Calculated properties

| Compound | Space group | System | Method | Remark | Result | experiment |
|---|---|---|---|---|---|---|
| ordered Sn0.625Ge0.375O | I4mm, no. 107 | - | mBJ | - | me* 0.32 m₀ | - |
| Ti3Mo5 | P4/mmm | - | PET-MAD-S 1.6 (machine-learned potential) | - | formation energy from the elements -0.15 eV atom⁻¹ | - |
| Pu | Fddd, no. 70 | (010) biaxial strain, ε = +1.2% | HISS | doubtful: it relaxed to a cell whose proportions differ from the given one's by over 8% | calculated band-gap energy 0.00 eV | unstrained Pu (γ, orthorhombic, Fddd): band gap = 0 eV (metallic, no gap) |
| AlAsSiS | P3m1, no. 156 | +1% biaxial strain in (0001), no Poisson relaxation | HSE06+D3 | - | mean distance to the closest neighbouring atom 2.350 Å; distance from aluminum to the closest atom in its first coordination shell 2.322 Å; longest Al bond length in the first coordination shell 2.422 Å | - |
| Pd4In3 | R-3, no. 148 | +2.25% uniaxial deformation along [1-100] | r²SCAN+D3(BJ)-ATM | - | calculated band-gap energy 0.00 eV | - |
| AuHg4 | I4/m | - | r2SCAN | - | density of states N(E) averaged over approximately EF ± 0.2 eV 0.300 states/eV per atom; single-crystal elastic constant C11 45.90 GPa; single-crystal elastic constant C12 44.17 GPa; single-crystal elastic constant C13 19.82 GPa; single-crystal elastic constant C33 31.33 GPa; single-crystal elastic constant C44 -6.56 GPa | - |
| HfMoSe3Te | P3m1, no. 156 | - | vdW-DF2 | - | average volume per atom 27.4 Å³ per atom | - |
| CuGa2Te4 | I-42m, no. 121 | orthorhombic Fmm2 starting geometry | HSE06 | - | calculated band-gap energy 0.00 eV | - |
| C4H3F2N | Pbca, no. 61 | at 1 gigapascals | GW (G0W0 from r²SCAN) | - | calculated band-gap energy 6.04 eV | - |
| Fe3Si | Fm-3m | - | PBEsol+DMFT | - | largest long-lived d-shell local moment in the paramagnetic state 2.359 μB; max. d-shell μ_inst 2.620 μB | - |
| MoCo3 | P-6m2 | - | PBEsol+SOC | - | density of states N(E) averaged over approximately EF ± 0.2 eV 1.111 states/eV per atom; maximum spin magnetic moment on a single atom 1.603 μB; magnitude of the largest atomic orbital magnetic moment 0.085 μB | - |
| AuZnGa2 | Cmcm, no. 63 | - | PET-MAD-S 1.6 (machine-learned potential) | - | minimum optical phonon frequency ω_min at the Γ point (imaginary modes negative) 45.41 cm-1 | - |
| Si5Ge6C | P3m1, no. 156 | uniaxial strain ∥ [0001]: +1.5%, transverse dimensions constant | SOGGA | - | E_strain 2.572 meV per atom; σ_uniaxial (tensile > 0) 2.817 GPa | - |
| Na2NiO3 | C2/m | - | PBEsol | - | arithmetic mean of the Voigt and Reuss shear moduli 64.47 GPa; Hill Young's modulus EH 161.7 GPa; VRH Poisson's ratio 0.254; longitudinal acoustic velocity (polycrystalline average) 6.829 km/s; polycrystalline transverse sound velocity 3.921 km/s | - |
| fluorite-type AmO2 | - | (001) biaxial strain, ε = +1.5% | r2SCAN | without LO-TO splitting | maximum zone-center phonon frequency (no LO-TO splitting) 452 cm-1 | - |
| Rh2Co3 | Fmmm | at 2.5 GPa | PBEsol | - | density of states N(E) averaged over approximately EF ± 0.2 eV 1.625 states/eV per atom; spin polarization P close to the Fermi level -49.07 %; maximum spin magnetic moment on a single atom 1.778 μB | - |
| FeIr6Cu | P4/mmm, no. 123 | - | r2SCAN | doubtful; without LO-TO splitting | maximum zone-center phonon frequency (no LO-TO splitting) 219 cm-1 | - |
| Ru6CoCu | Pm-3, no. 200 | - | PBEsol | - | average volume per atom 13.1 Å³ per atom | - |
| HfZr2Ru4Ge2Si2 | Immm, no. 71 | fixed HfZr2Ni4Ge2Si2 cell | HSEsol | - | density of states N(E) averaged over approximately EF ± 0.4 eV 0.371 states/eV per atom | - |
| Mg3Al2S6 | R3 | on the lattice of Mg3Al2Se6 | r²SCAN0 | - | calculated min. direct gap 4.595 eV | - |
| tetragonal CsSnBr3 | - | - | revTPSS | - | median of the optical transition energies 3.865 eV | - |
| TaW5Mo4 | P4/mmm, no. 123 | (001) biaxial strain, ε = +3% | PBEsol | - | E_strain 43.46 meV per atom; half-trace of the in-plane stress tensor (compression negative) 14.36 GPa | - |
| Y2Co6Al3B | P-6m2, no. 187 | uniaxial strain ∥ [0001]: -3%, transverse dimensions constant | PBEsol | - | density of states N(E) averaged over approximately EF ± 0.4 eV 0.936 states/eV per atom; maximum spin magnetic moment on a single atom 0.000 μB; σ_uniaxial (tensile > 0) -7.669 GPa | - |
| HfNbSe2Te2 | C2/m, no. 12 | - | PBEsol+DMFT | - | largest long-lived d-shell local moment in the paramagnetic state 0.259 μB; max. d-shell μ_inst 1.758 μB; mass enhancement m*/m 1.129 | - |